DFT results

formula; case; functional; remark; result
restructured a-Si3N4 with NH2 and NH groups after substituting F for 1.7 NH2 groups per nm²; reaction NH2(surface) + 1/2 F2(g) → F(surface) + 1/2 N2(g) + H2(g), 1.16 nm² cell; HSE06//r2SCAN+rVV10; "not checked against measurements; its edge-sharing tetrahedra may be unusually reactive; one patch of a glass that a learned potential made"; average ΔE of reaction over the coverage range from zero to the present coverage -2.85 eV
initially bare Cu(100), after adsorbing 1.0 Br per nm²; reaction Br(g) → Br(surface), 1.01 nm² cell; rev-vdW-DF2//r2SCAN+rVV10; r2SCAN+rVV10 missed its lab check; average ΔE of reaction over the coverage range from zero to the present coverage -3.21 eV
fluorine-covered MgO(111) starting from 13.1 bridge-bonded F per nm², after 4.4 substitutions per nm² of one O by 2 F; reaction O(surface) + F2(g) → 2 F(surface) + 1/2 O2(g), 0.92 nm² cell; HSE06//r2SCAN+rVV10; "not checked against measurements; a rebuilt layer, which a real surface needn't reach"; average ΔE of reaction over the coverage range from zero to the present coverage -4.73 eV
clean Ir(111) surface after uptake of 7.9 H atoms/nm²; reaction 1/2 H2(g) → H(surface), 0.76 nm² cell; rev-vdW-DF2//r2SCAN+rVV10; r2SCAN+rVV10 missed its lab check; "average ΔE of reaction over the coverage range from zero to the present coverage -0.45 eV; mean ΔE_rxn from 5.2 nm⁻² up to this coverage -0.39 eV"
NiAl (110) surface, bare before adsorption, with 4.3 × 10¹⁴ N atoms/cm² adsorbed; reaction NH3(g) → N(surface) + 3/2 H2(g), 0.92 nm² cell; rev-vdW-DF2//r2SCAN+rVV10; "r2SCAN+rVV10 missed its lab check; a rebuilt layer, which a real surface needn't reach"; average ΔE of reaction over the coverage range from zero to the present coverage 0.57 eV
hydroxylated anatase TiO2 (001) slab, 4.7 terminal OH per nm², 0.8 OH per nm² replaced by Br; reaction OH(surface) + 1/2 Br2(g) → Br(surface) + 1/2 O2(g) + 1/2 H2(g), 1.28 nm² cell; rev-vdW-DF2//r2SCAN+rVV10; "not checked against measurements; a rebuilt layer, which a real surface needn't reach"; average ΔE of reaction over the coverage range from zero to the present coverage 1.90 eV
initially bare Si0.5Ge0.5(100), with buckled dimers (p(2×2)), after adsorbing 1.6 HCl per nm²; reaction HCl(g) → HCl(surface, split or whole), 1.23 nm² cell; rev-vdW-DF2//r2SCAN+rVV10; "r2SCAN+rVV10 missed its lab check on metals; one random arrangement of the alloy"; "average ΔE of reaction over the coverage range from zero to the present coverage -2.14 eV; mean ΔE_rxn from 0.8 nm⁻² up to this coverage -2.20 eV"
clean Al(110) surface after uptake of 4.4 I atoms/nm²; reaction 1/2 I2(g) → I(surface), 0.90 nm² cell; rev-vdW-DF2//r2SCAN+rVV10; r2SCAN+rVV10 missed its lab check; "average ΔE of reaction over the coverage range from zero to the present coverage -1.61 eV; mean ΔE_rxn from 2.2 nm⁻² up to this coverage -1.61 eV"